Simulation summary

At the r2SCAN+rVV10 level, MoO2Cl2 adsorbed on a full inhibitor layer of dichlorodimethylsilane (bound by SiMe2Cl2 → SiC2H6* + 2 Cl*; 2.0 per nm²), less one molecule per cell, on clean W(110) surface (1.48 nm² cell) shows a shortest distance from the molecule's O to the surface's W of 2.06 Å, a shortest distance from the molecule's Mo to the surface's W of 2.44 Å, a height of the precursor's Mo above the undisturbed layer's top heavy atom of -1.5 Å and a net Bader charge of the adsorbed molecule of -2.15 e.